Computed values

Q: What does DFT-r2SCAN give for zinc metagermanate ilmenite?
A: The computed volume deformation potential a<sub>V</sub> of the bandgap is -8.00 eV, the band gap pressure coefficient is 41.9 meV per GPa and the computed direct-gap volume deformation potential a<sub>V</sub> is -8.10 eV.

Q: What does DFT-r2SCAN give for Sc<sub>2</sub>TiO<sub>5</sub> (#36)?
A: The computed volume deformation potential a<sub>V</sub> of the bandgap is -2.06 eV, the band gap pressure coefficient is 12.0 meV per GPa and the computed direct-gap volume deformation potential a<sub>V</sub> is -2.05 eV.